Calculated properties

| Crystal | Symmetry | Case | Functional | Remark | Result |
|---|---|---|---|---|---|
| one hafnium atom on an unsupported 1T-ZrS<sub>2</sub> monolayer with two sulfur vacancies, one on each side, at the closest possible distance | - | relaxed adsorbed position, 46 atoms per periodic cell of the sheet | HSE06+rVV10 on r2SCAN+rVV10 geometries | - | absolute HOMO level on the vacuum scale, atom side -5.36 eV; energy of the lowest unoccupied state referenced to the atom-side vacuum level -4.94 eV |
| the gas-phase dissociative electron attachment e⁻ + GeCl2(NEt2) → GeCl(NEt2)⁻ + Cl | - | - | B2GP-PLYP-D3(BJ)//ωB97X-D3(BJ) | not checked against measurements | thermochemical threshold at 0 K 1.47 eV |
| α-Al<sub>2</sub>O<sub>3</sub> | - | W atom occupying an Al lattice site, most favourable atomic arrangement for each defect charge | HSE06 | the supercell may bias an open shell's anisotropy; not checked against measurements | defect level E(+1/0) − E<sub>v</sub>, hydrostatic strain with ΔV/V₀ = -1.5% 4.321 eV; defect level E(+1/0) − E<sub>v</sub>, hydrostatic strain with ΔV/V₀ = +1.5% 4.278 eV; (+1/0) charge transition level above the VBM at -2% biaxial strain in the (001) plane 4.326 eV; (+1/0) charge transition level above the VBM at +2% biaxial strain in the (001) plane 4.056 eV; (+1/0) charge transition level above the VBM at -1% strain under uniaxial stress along [100], most favorable defect orientation 4.310 eV; (+1/0) charge transition level above the VBM at +1% strain under uniaxial stress along [100], most favorable defect orientation 4.271 eV |
| gaseous Mo(C2H4)(CO) | - | name: carbonyl(ethylene)molybdenum | ωB97M-V//ωB97X-D3(BJ) | a ground state's spin is unsure | contribution of molybdenum 4d atomic orbitals to the molecular orbital that loses an electron on vertical ionization 61 %; contribution of molybdenum 5s atomic orbitals to the molecular orbital that loses an electron on vertical ionization 32 %; contribution of carbon 2p atomic orbitals to the molecular orbital that loses an electron on vertical ionization 4 %; hole-orbital RMS radius (vertical ionisation) 1.6 Å |
| In-doped wurtzite GaN with In on 16.7% of cation sites | - | σ = 0, monodomain, single SQS configuration, Ga<sub>40</sub>In<sub>8</sub>N<sub>48</sub> | r2SCAN | the same calculation in r2SCAN+rVV10 missed its lab check | piezoelectric coefficient d<sub>33</sub> 3.2 pm/V; piezoelectric coefficient d<sub>31</sub> -1.7 pm/V; piezoelectric coefficient d<sub>15</sub> -3.6 pm/V; d<sub>33,f</sub> with in-plane substrate clamping, along c 2.31 pm/V |
| ScAl7N8 | Cm | Ga on Al's site, an ordered alloy, on the 2a site with 4 N neighbours at a mean 1.91 Å, with the pure elements as reservoirs | rev-vdW-DF2 with HSE06 band edges | not checked against measurements | defect formation energy at mid-gap 1.96 eV; equilibrium charge state for a mid-gap Fermi level 0.00 e |
| amorphous carbon-doped silicon oxide (SiCOH) with a methyl/Si molar ratio of one third (represented by Si<sub>30</sub>C<sub>10</sub>O<sub>55</sub>H<sub>30</sub>) | - | reaction Si-CH3 + H2 → Si-H + CH4 of one molecule with one Si-CH3 bond, a single 1.83 Å bond, picked for its low product energy, between the attacked Si (bound to 3 O, 1 C) and the leaving C (bound to 3 H, 1 Si, angles to the bond 110°, 111°, 112°) | r2SCAN on r2SCAN+rVV10 geometries | barely checked against measurements; the glass is a bond-switching model; other bonds change too; probably about 0.2 eV too low, to judge by coupled cluster on molecules | energy of the activated complex relative to the free gas and the bare glass 2.83 eV; activation energy relative to the molecule's lowest-energy state next to the bond 2.52 eV |
| Si<sub>3</sub>N<sub>4</sub>/Si(001) interface | - | N atom (bonded to 3 Si at 1.76 to 1.79 Å; 4.3 Å into the amorphous Si3N4 from the interface) in a stack | HSE06 | one small model of the interface | ground-state IAO charge of N -1.09 e |
| gaseous CrOCl4 | - | name: tetrachlorooxochromium | r2SCAN-D4//ωB97X-D3(BJ) | not checked against measurements; the double hybrid and the other functionals disagree; not a one-electron transition, so may not be a spectrum's first strong band | VEA 3.99 eV |
| amorphous SiO<sub>2</sub> with 4.1 OH/nm² | - | reaction [C8H11O2Si]* + Mo(CO)6 → [C8H11O2Si]Mo(CO)5* + CO at a full inhibitor layer of trimethoxy(phenyl)silane (bound by SiPh(OMe)3 + H* → SiC8H11O2* + CH4O; 2.1 per nm²), less one molecule per cell,, A = 1.45 nm², P = 10 Pa | transition-state theory on optB88-vdW//r2SCAN+rVV10 | not checked against measurements; one patch of a glass that a learned potential made; the reference layer relaxed to a lower form; the slab has a lower form; with estimated vibrations | log10 of the net rate per site in s⁻¹ at 150 °C, for this reaction in the absence of competing ones -9.6; log10 of the net rate per site in s⁻¹ at 250 °C, for this reaction in the absence of competing ones -7.8; log10 of the net rate per site in s⁻¹ at 350 °C, for this reaction in the absence of competing ones -6.6 |
| gaseous ScH2⁻ | - | singlet, anion of: scandium dihydride | PBE0-D3(BJ)//ωB97X-D3(BJ) | - | singlet–triplet electronic energy gap (E<sub>T</sub> − E<sub>S</sub>) 0.14 eV |
| a free-standing (101) film of 8 cation layers cut from polar orthorhombic (Pca21) HfO2 | - | polar axis c, at +1.5% biaxial strain, with 1 × (OH⁻ added on the positive face and H⁺ added on the negative face) per 37 Å² cell | r2SCAN+rVV10 | not checked against measurements | ECoN in cation layer 1 (numbered from the positive face of the polarization) 5.7; ECoN in cation layer 2 (numbered from the positive face of the polarization) 6.3; ECoN in cation layer 3 (numbered from the positive face of the polarization) 6.9; ECoN in cation layer 4 (numbered from the positive face of the polarization) 6.8; ECoN in cation layer 5 (numbered from the positive face of the polarization) 6.8; ECoN in cation layer 6 (numbered from the positive face of the polarization) 6.7 |
| the aqueous conversion of [Zn(C2H3N3)(H2O)5]²⁺ (octahedral, singlet, ligand bound by 1 ring N, protonated at ring N) to [Zn(C2H3N3)(H2O)4]²⁺ (trigonal bipyramidal, singlet, ligand bound by 1 ring N, protonated at ring N) | - | balanced by liquid water; ligand, in any protonation state: 1,2,4-triazole | PBE0-D3(BJ)/SMD//B3LYP-D4 with no outer waters | not checked against measurements | change in standard Gibbs free energy at 25 °C 9.2 kJ mol⁻¹ |
| unmodified ruthenium (0001) | - | ordered monolayer of the carboxylic acid C9H18O2 (R-COOH → RCOO* + ½ H2, R = octyl), molecular coverage 3.97 nm⁻², 1 per periodic cell | optB88-vdW on rev-vdW-DF2 geometries | not checked against measurements | monolayer formation energy per molecule from the uncoated substrate and the vapor (negative values favorable) -2.25 eV |
| H atom transfer from adsorbed CHNH to the Al-terminated RuAl(100) surface, leaving HCN* | - | - | RPBE//rev-vdW-DF2 | a much lower path may exist | activation energy (E<sub>a</sub>) relative to the adsorbed reactant state 1.83 eV |
| bare C54-TiSi2(001) | - | surface Ti atom (bonded to 8 Si, and to S of the adsorbate; level with the adsorbate-free surface's top heavy atom) beside intact adsorbed BuSH, coverage 0.64 per nm² | r2SCAN ΔSCF on r2SCAN+rVV10 geometries | its lab check passed, but had no case like this; the thin slab distorts; the surface is metastable, as it has a lower form; its calibration, in a metal, may not carry over | binding energy of the Ti 2p3/2 photoemission line (zero at the Fermi level, calibrated using one measured line) 453.86 eV |
| reaction SnCl<sub>3</sub>Br(g) + e⁻ → SnCl<sub>3</sub>⁺(g) + Br⁻(g) + e⁻ | - | - | CCSD(T)//ωB97X-D3(BJ) | not checked against measurements | thermochemical threshold at 0 K 8.44 eV |
| clean (100) surface of germanium with p(2×2) ordering of buckled dimers | - | surface Ge atom (bonded to H and 3 Ge; 0.4 Å below the adsorbate-free surface's top heavy atom) beside reacted trisilylamine (split into H8NSi3 (on Ge) and H (on Ge)), adsorbed at an areal density of 0.78/nm² | r2SCAN on r2SCAN+rVV10 geometries | other products may be lower | Bader atomic charge q(Ge) in the electronic ground state 0.29 e; Bader charge of Ge with the core hole (hole charge included) -0.01 e |
| homogeneous gas reaction CrO<sub>2</sub>Cl<sub>2</sub> + H → CrO<sub>2</sub>Cl + HCl (abstraction by H) | - | - | PBE0-D3(BJ)//ωB97X-D3(BJ) | the same calculation in ωB97M-V missed its lab check on activation energies | H(TS) − H(separated reactants) at 298 K on the doublet (S = 1/2) surface 6.0 kJ mol⁻¹ |
| gas-phase diatomic PN dissociating to P + N | - | parent molecule: phosphorus mononitride | PBE0-D3(BJ)//ωB97X-D3(BJ) | not checked against measurements | BDE at 0 K 5.90 eV |
| F-43m GaAs with [Si_Ga] = 1.4×10²¹ cm⁻³ (6.25% of Ga sites) | - | periodically repeated neutral dopants, lattice constants fixed at the undoped r2SCAN values, no SOC | LAK on r2SCAN geometries | not checked against measurements; the sampled k-points may miss some valleys | Fermi level position with respect to the conduction band edge (E<sub>F</sub> − E<sub>c</sub>) 0.689 eV |
| reaction IrO(cod)* → IrO* + cod* on Ir(111) | - | cod: 1,5-cyclooctadiene | RPBE//rev-vdW-DF2 | - | activation energy (E<sub>a</sub>) relative to the adsorbed reactant state 1.52 eV |
| polar Pca2₁ ZrO<sub>2</sub> containing Y on 6.25% of cation sites together with compensating O-site vacancies on 1.56% of O sites | - | (111)-oriented film at -2% biaxial strain, single Zr<sub>30</sub>Y<sub>2</sub>O<sub>63</sub> special quasirandom structure, lowest unconstrained polarization-switching path found for 32 formula units | HSE06 on r2SCAN+rVV10 geometries | not checked against measurements | ΔE<sub>sw</sub> (switching barrier) 22.1 meV per formula unit |
| overlayer of Al<sub>2</sub>O<sub>3</sub> on (001)-oriented In<sub>0.5</sub>Ga<sub>0.5</sub>As terminated by arsenic atoms | - | Ga atom (bonded to 4 As at 2.49 to 2.83 Å; 2.5 Å from the defect's centre; 2.5 Å into the In0.5Ga0.5As from the interface) at an As dangling bond (backed by one As, one Ga and one In) (charge -1; 1.0 Å into the In0.5Ga0.5As from the interface) in a stack | HSE06 ΔSCF | atoms' shifts narrowly missed their lab check; one small model of the interface; the alloy is an ordered stand-in | Ga 2p core-level shift relative to the mean binding energy inside defect-free In<sub>0.5</sub>Ga<sub>0.5</sub>As -0.15 eV |